r²SCAN ΔSCF on r²SCAN+rVV10 geometries gives a C atom (in C2H5Al; bonded to 2 H, C and Al) of reacted AlEt3 (split into C2H5Al (on W) and 2 × C2H5 (on W)) on bare W(110) (coverage 0.88 per nm²) (remark: its lab check passed, but had no case like this; other products may be lower; a charge-transfer final state, so the main line may lie higher) a C 1s core-electron binding energy (CEBE) from E$_{F}$ on a scale anchored to one measured line of 283.69 eV.

r²SCAN ΔSCF on r²SCAN+rVV10 geometries predicts that a C atom (bonded to O and 2 C, and to Rh of the surface; C-O 1.36 Å, C-C 1.47 to 1.51 Å, C-surface Rh 2.16 Å) of intact adsorbed acetylacetone (enol) on bare (111)-oriented rhodium surface (coverage = 1.01/nm2) (remark: its lab check passed, but had no case like this) has a C 1s core-electron binding energy (CEBE) from E$_{F}$ on a scale anchored to one measured line of 285.15 eV.

r²SCAN ΔSCF on r²SCAN+rVV10 geometries gives a C atom (bonded to 3 H and S) of gaseous methanesulfonic acid (MeSO3H) (free gas-phase molecule) a C 1s ionization potential (IP, relative to vacuum, aligned to one experimental line) of 292.13 eV, a C 1s core-level shift with respect to C bound to 4 H atoms in gaseous CH$_{4}$ of 1.29 eV, a C 1s BE shift, initial-state part (reference: C bonded to 4 H in gas-phase CH$_{4}$) of 1.95 eV and a final-state contribution to the C 1s core-level shift relative to C bonded to 4 H in gas-phase CH$_{4}$ of -0.66 eV.

r²SCAN ΔSCF on r²SCAN+rVV10 geometries predicts that a C atom (bonded to 3 H and C) of intact adsorbed EtSH on bare a-InGaZnO$_{4}$ surface (coverage = 0.86/nm2) (remark: its lab check passed, but had no case like this; one small patch, and a learned potential made the glass; at best metastable, as a reacted form is lower) has a BE(C 1s) relative to E$_{vac}$ of the surface prior to adsorption (single-line experimental calibration) of 290.55 eV.

HSE06 ΔSCF on r²SCAN+rVV10 geometries gives a C atom (in C9H24HfN3; bonded to 3 H and N; one of 3 alike) of the adsorbed product of the step Si-H* + Hf(NEtMe)4 → Si-Hf(NEtMe)3* + HNEtMe on Si(111), with one H on each top Si atom (coverage 0.87 per nm²) (remark: its lab check passed, but had no case like this; the product may have lower forms) a BE(C 1s) relative to E$_{vac}$ of the surface prior to adsorption (single-line experimental calibration) of 290.64 eV.

PBEsol ΔSCF on r²SCAN+rVV10 geometries predicts that a C atom (bonded to 2 H and O, and to Ir of the surface) of intact adsorbed HCHO on bare (111)-oriented iridium surface (coverage = 0.98/nm2) (remark: at best metastable, as a reacted form is lower) has a C 1s core-electron binding energy (CEBE) from E$_{F}$ on a scale anchored to one measured line of 284.45 eV.

PBEsol ΔSCF on r²SCAN+rVV10 geometries gives a C atom (in C6H10; bonded to 2 H and 2 C; one of 2 alike) of reacted 3-hexyne (inserted into a surface Si-N bond) on a-Si$_{3}$N$_{4}$ surface at coverages of 4.3 nm⁻² for NH$_{2}$ and 4.3 nm⁻² for NH (coverage = 0.86/nm2) (remark: its lab check passed, but had no case like this; one small patch, and a learned potential made the glass; the surface is metastable, as it has a lower form; other products may be lower) a BE(C 1s) relative to E$_{vac}$ of the surface prior to adsorption (single-line experimental calibration) of 289.06 eV.

r²SCAN ΔSCF on r²SCAN+rVV10 geometries gives a C atom (in a molecule with no bond to the surface; bonded to H, 2 C and Zr; one of 5 alike) of intact adsorbed ZrCp(NMe2)3 on non-crystalline SiO$_{2}$ carrying 4.1 OH per nm² of surface (coverage = 0.69/nm2) (remark: its lab check passed, but had no case like this; one small patch, and a learned potential made the glass; the surface is metastable, as it has a lower form; at best metastable, as a reacted form is lower) a BE(C 1s) relative to E$_{vac}$ of the surface prior to adsorption (single-line experimental calibration) of 290.51 eV.

PBEsol ΔSCF on r²SCAN+rVV10 geometries predicts that a C atom (in C3H9OSi; bonded to 3 H and O) of reacted SiMe3(OMe) (split into C3H9OSi (on Al and O) and CH3 (on Al)) on clean (0001) face of Al$_{2}$O$_{3}$ in the alpha phase (coverage = 0.73/nm2) (remark: its lab check passed, but had no case like this; other products may be lower) has a BE(C 1s) relative to E$_{vac}$ of the surface prior to adsorption (single-line experimental calibration) of 292.13 eV.

HSE06 ΔSCF on r²SCAN+rVV10 geometries gives a C atom (bonded to H and 2 C; one of 3 alike) of intact adsorbed pyridine on clean Si$_{0.5}$Ge$_{0.5}$(100)-p(2×2) with buckled dimers (coverage = 0.82/nm2) (remark: one random arrangement of the alloy; less sure, as electrons probably drifted into a level that the hole pulls down) a BE(C 1s) relative to E$_{vac}$ of the surface prior to adsorption (single-line experimental calibration) of 290.58 eV.

PBEsol ΔSCF on r²SCAN+rVV10 geometries gives a C atom (bonded to 3 H and S) of intact adsorbed MeSO3H on bare (100) face of TiN (coverage = 0.86/nm2) (remark: its lab check passed, but had no case like this; at best metastable, as a reacted form is lower) a C 1s core-electron binding energy (CEBE) from E$_{F}$ on a scale anchored to one measured line of 287.26 eV.

RPBE ΔSCF on r²SCAN+rVV10 geometries gives a C atom (bonded to H, O and 2 C) of intact adsorbed iPrOH on adsorbate-free CoSi$_{2}$(111) cut to expose an intact Si-Co-Si sandwich layer (coverage = 0.91/nm2) (remark: its lab check passed, but had no case like this) a C 1s core-electron binding energy (CEBE) from E$_{F}$ on a scale anchored to one measured line of 286.79 eV.